First-principles data

HSE06 gives a Zr3ZnO(110) slab (space group Cmcm) (12.9 Å slab) a N(E) within ~0.2 eV of EF of 0.552 states/eV per atom.